Crystal & Symmetry & Case & lab value & Theory & Remark & Result \\
\hline
Sn5Te6 & C2/m & P substituting for Te (site 1 of 3), 1 in 18 & - & DFT (LDA) & doubtful: it includes the strain energy of another functional's geometry & substitutional energy 0.84 eV \\
Pd$_8$In (110) surface & I4/mmm & film thickness 17.6 Å & - & DFT-PBEsol & - & D(E) averaged from about 0.2 eV below to about 0.2 eV above E$_F$ 1.246 states/eV per atom \\
CdHgS$_2$ (11$\bar{2}$0) surface & P3m1 & film thickness 4.1 Å & - & DFT-PBEsol & - & specific surface energy 0.26 J/m² \\
Sn$_2$Si$_5$C & Cm & - & - & DFT-r2SCAN & - & shortest nearest-neighbor distance 1.891 Å \\
titanium disulfide & I4/m & neutral $\mathrm{S_{Ti}}$ center, 36-atom simulation cell & undoped TiS2 (1T, P-3m1): band gap = 0.17 eV & DD-r2SCANH & - & theoretical widest DOS gap near the Fermi level E$_F$ 1.085 eV; theoretical energy of the lowest unoccupied state relative to the highest occupied state 1.085 eV \\
Sc3NiZn2 & P4/mmm & (110) surface, 4.6 Å film & - & DFT-HSE06 & - & theoretical band gap 0.00 eV \\
Mg2CoWO6 & R3 & Ni substituting for Mg (site 1 of 2), 1 in 8 & - & DFT-PBEsol & - & M$_{tot}$ per cell 14 μB; largest local magnetic moment (spin contribution) 2.472 μB \\
VW$_2$TaS$_8$ & P3m1 & neutral interstitial vanadium, 36-atom supercell, referenced to the pure elements & - & DFT (LDA) & doubtful: it includes the strain energy of another functional's geometry & E$_{form}$ 2.15 eV \\
BaB$_2$VO$_6$ & R$\bar{3}$ & - & - & DFT-PBEsol & - & D(E) averaged from about 0.4 eV below to about 0.4 eV above E$_F$ 0.299 states/eV per atom; spin polarization near the Fermi level 98.48 %; largest local magnetic moment (spin contribution) 0.863 μB \\
NbCo$_2$Ni$_2$Ag & Imm2 & - & - & DFT-HSE06 & doubtful: it includes the strain energy of another functional's geometry & excess enthalpy over a mechanical mixture of F$\bar{4}$3m NbCo$_4$Ag and F$\bar{4}$3m NbNi$_4$Ag -5.017 meV atom⁻¹ \\
Mg$_2$Au$_2$Ag$_3$ (100) surface & C2/m & film thickness 4.4 Å & - & DFT (LDA) & doubtful: it includes the strain energy of another functional's geometry & specific surface energy 1.53 J/m² \\
HfZr$_2$SnSe$_8$ & P$\bar{3}$m1 & $\mathrm{Nb_{Hf}}$ center, site fraction 1/4 & - & PBEsol+DMFT & - & largest long-lived d-shell local moment in the paramagnetic state 0.455 μB; maximum short-time (τ = 0) d-shell moment 1.717 μB \\